First-principles data

With GGA-PBEsol, we obtain for ScGaInAlO<sub>6</sub> [Cm] (ε_[010] = -0.8%, uniaxial) a calculated band gap of 2.9 eV.
With GGA-PBEsol, we obtain for LaAgO<sub>2</sub> [R-3m] (in the unit cell of LuAgO<sub>2</sub>) a calculated direct gap E<sub>g</sub>,dir of 2.488 eV.
With MEAM (force field), we obtain for 21R-carborundum [R3m] a relative energy E<sub>rel</sub> (reference: P63mc structure) of -2.19 meV per atom.
Calculations on MgSnSe2 [Pmn21] with GGA-PBEsol (remark: doubtful: the cell's symmetry or starting geometry may have kept it from a lower structure) yield a calculated density of 4.374 g cm⁻³, an avg. NN distance r<sub>NN</sub> of 2.681 Å, a lattice parameter along the a axis of 4.507 Å, a cell length b of 8.655 Å, a length of lattice vector c of 5.858 Å and an average nearest-neighbor distance at the 4-coordinate Sn site of 2.909 Å.
With GGA-PBE, we obtain for MnCoSn2O6 [R3] (+3% biaxial strain in the (0001) plane, other dimensions held) (remark: not the ground state) a total magnetic moment per atom of 0.8 μB/atom.
Calculations on AgF₆GaK₂ [Fm3̄m] with GGA-PBEsol yield an average volume per atom of 15 Å³/atom.
With GW (G0W0@PBEsol), we obtain for AlB<sub>2</sub>N<sub>3</sub> [P6<sub>3</sub>mc] (+1% equibiaxial strain in (0001)) a calculated direct gap E<sub>g</sub>,dir of 6.834 eV.
With revTPSS, we obtain for BaLaMn2O6 [P4/mmm] (spins ferromagnetic) a total magnetic moment per atom of 0.7 μB/atom. Experimentally, BaLaMn2O6 (A-site ordered perovskite, tetragonal, P4/mmm) has a saturation moment per atom of 0.6 μB (in 5 T field, magnetization).